Crystal; Case; Functional; Remark; ΔG at 25 °C from the lower to the upper of the two points defining the ωB97M-V barrier [kJ/mol]
the aqueous cleavage of the Al-O bond of AlCl2(H2O)-OAl(OH)2(H2O) (a cluster model of Al2O3) by OH⁻; 3 further explicit waters, etchant at 1 mol/L, hydrolysis; B3LYP-D4/C-PCM; "this method missed its lab check; the metal has fewer neighbors than in many solids, so may react far more easily than its film; the metal may hold too few waters; ωB97M-V's barriers on metals are below measured ones; forms with a further bridge, which can be much lower, were left out"; 15.3
Si–O bond cleavage in Si(OSiH3)(OH)2-OSiH3 (a cluster model of SiO2) by F⁻ in aqueous solution; no further explicit waters, etchant at 1 mol/L, associative path; B3LYP-D4/C-PCM; "this method missed its lab check; with so few waters the barrier may be far off"; 41.6